* CoAl in P6$_{3}$/mmc, using the CoCu cell parameters: DFT (LDA) (remark: doubtful) magnetization M 0.00 Bohr magnetons per atom
* TiTaRuCo in P4mm: rSCAN average DOS within approximately ±0.2 eV of the Fermi level 0.483 states/eV per atom, average band velocity magnitude at E$_{F}$ 3.559 10⁵ m/s, spin polarisation of the electronic states near the Fermi level 45.12 %, largest local spin magnetic moment μ$_{spin}$ 1.593 μB
* matlockite PbFCl, (001) plane strained biaxially by -0.75%: DFT (PBEsol) strain perpendicular to the (001) plane 0.966 %
* Ag$_{6}$InSi in P4/mmm, (001) plane strained biaxially by +0.5%: DFT (PBEsol) calculated bandgap 0.00 eV